| formula | symmetry | method | result |
|---|---|---|---|
| Ge3La4Pd | Pmm2, No. 25 | r2SCAN | average Bader volume per La atom 25.2 Å^3; average Bader volume per Pd atom 28.9 Å^3; average Bader volume per Ge atom 28.8 Å^3 |
| RbFeUS3 | Cmcm | r2SCAN | average Bader volume per Rb atom 27.9 Å^3; average Bader volume per Fe atom 13.0 Å^3; average Bader volume per U atom 19.6 Å^3; average Bader volume per S atom 30.6 Å^3 |
| BeCsSe3Y | Cmcm, No. 63 | r²SCAN+rVV10 | average Bader volume per Cs atom 37.5 Å^3; average Bader volume per Y atom 14.7 Å^3; average Bader volume per Be atom 2.7 Å^3; average Bader volume per Se atom 38.9 Å^3 |
| AuInTi4 | Cmmm, No. 65 | r2SCAN | average Bader volume per Ti atom 14.2 Å^3; average Bader volume per Au atom 25.7 Å^3; average Bader volume per In atom 21.0 Å^3 |